Computed values

crystal	functional	remark	ε(0)
melt-quenched amorphous germanium-silicon-tellurium (17 at.% Ge, 44 at.% Si and 39 at.% Te)	r2SCAN	a learned potential made the glass	15.9
melt-quenched amorphous germanium-arsenic-tellurium-selenium (25 at.% Ge, 17 at.% As, 14 at.% Te and 44 at.% Se)	r2SCAN	a learned potential made the glass	12.2